Computed values

Crystal	Symmetry	System	Method	Remark	Defect formation enthalpy ΔHf [eV]
monoclinic Ge11 Si1	C2, monoclinic	neutral Ge-site vacancy (site 4 of 6), Si-rich limit, 48-atom supercell	HSE06 hybrid DFT	doubtful: it includes the strain energy of another functional's geometry	3.51
tetragonal Pd1 Pt3 Sb4 Sr2	P-4m2, tetragonal	neutral Sb-on-Sr antisite, 30-atom supercell, elemental reference states	TM	doubtful: it includes the strain energy of another functional's geometry	2.61